DFT results

* (102)-oriented tetragonal TmBi₂O₄Cl surface (P4/mmm, #123), O-terminated, with O and Bi beneath, from the bulk band edges: HSE06 (remark: 4f levels left out) ionization potential 6.4 eV
* (100)-oriented orthorhombic Cu₂SiSe₂S surface (Cmc2₁, #36), Se-terminated, with Cu beneath, from the bulk band edges: r2SCAN ionization potential 4.9 eV
* (110)-oriented pyrite-type MgTe₂ surface, Te-terminated, with Mg₂Te₂ beneath, from the bulk band edges: HSE06 ionization potential 5.5 eV
* Cu6Zn3As4S12 (R3), (10-11) surface, ending in AsS over As, from the bulk band edges: HSE06 ionization potential 6.2 eV
* (110)-oriented monoclinic Mg₂Ti₃O₈ surface (C2/m, #12), O-terminated, with O and MgTi beneath, from the bulk band edges: HSE06 ionization potential 7.9 eV
* Y2MnCrO6 (P21/c), (111) surface, ending in O over 3 O, from the bulk band edges: r²SCAN+U ionization potential 5.5 eV
* Sr2LaCu2GaO7 (Ima2), (100) surface, ending in half a plane of La over 2 O, from the bulk band edges: r2SCAN (remark: The ionisation energy lies outside the usual range, so it may be wrong) ionization potential 1.3 eV
* (011̄2)-oriented rhombohedral NaMn(CN)₃ surface (R3̄, #148), terminated by Na (out of NaC), with N, C (out of NaC) and N beneath, from the bulk band edges: r2SCAN ionization potential 5.5 eV
* (100)-oriented orthorhombic Ba₃AlO₄F surface (Pnma, #62), O-terminated, with Ba beneath, from the bulk band edges: r2SCAN ionization potential 4.8 eV
* (110)-oriented orthorhombic Ca₅Ga₂Sb₆ surface (Pbam, #55), Ga-terminated, with Sb beneath, from the bulk band edges: HSE06 ionization potential 4.6 eV
* (100)-oriented monoclinic C₄₀H₂₆K₂O₈ surface (C2/c, #15), terminated by half a layer of KH, with O beneath, from the bulk band edges: HSE06 ionization potential 4.7 eV
* (101̄4)-oriented rhombohedral MgMn(CO₃)₂ surface (R3̄, #148), O-terminated, with O and MgMnC₂O₂ beneath, from the bulk band edges: HSE06 ionization potential 7.2 eV
* (001)-oriented tetragonal AgHg₂InS₄ surface (I4̄2m, #121), terminated by half a layer of Hg, with 2 S beneath, from the bulk band edges: HSE06 ionization potential 5.9 eV
* (021)-oriented monoclinic Cu₂SiTe₃ surface (Cc, #9), Cu-terminated, with Te, Cu, Te and Cu beneath, from the bulk band edges: r²SCAN+rVV10 ionization potential 4.9 eV
* triclinic SrCuO₂(O₂) (P1̄, #2), (001)-oriented surface, O-terminated, with O and SrO beneath, from the bulk band edges: HSE06 ionization potential 6.3 eV
* (100)-oriented orthorhombic SrHgGeSe₄ surface (Ama2, #40), terminated by half a layer of Sr, with Se beneath, from the bulk band edges: r²SCAN+rVV10 ionization potential 4.6 eV
* (010)-oriented triclinic CsH₃P₂O₆ surface (P1̄, #2), terminated by half a layer of H₂O₂, with Cs (out of CsH) and O beneath, from the bulk band edges: HSE06 ionization potential 6.4 eV
* anatase (TiO₂), (100)-oriented surface, TiO₂-terminated, with TiO₂ beneath, from the bulk band edges: r2SCAN ionization potential 7.5 eV [observed: TiO2 (anatase, I41/amd): ionisation energy 7.3 eV (valence band maximum relative to vacuum)]
* (001)-oriented orthorhombic Ba₂MnS₃ surface (Pnma, #62), Ba-terminated, with S beneath, from the bulk band edges: HSE06 ionization potential 4.4 eV
* (011)-oriented orthorhombic MgB₂C₂ surface (Pnnm, #58), C-terminated, with B beneath, from the bulk band edges: r2SCAN ionization potential 3.6 eV
* (100)-oriented monoclinic Ca₂ZnAsN surface (P2₁/m, #11), CaN-terminated, with Ca beneath, from the bulk band edges: HSE06 ionization potential 2.6 eV
* (100)-oriented orthorhombic ZnTiN₂ surface (Pna2₁, #33), ZnTiN₂-terminated, with ZnTiN₂ beneath, from the bulk band edges: HSE06 ionization potential 5.2 eV
* CsN3O4 (Pca21), (100) surface, ending in O over Cs and N, from the bulk band edges: HSE06 ionization potential 7.4 eV
* BiVSbO6 (C2/c), (110) surface, ending in Bi2O4 over VSb, from the bulk band edges: HSE06 ionization potential 5.7 eV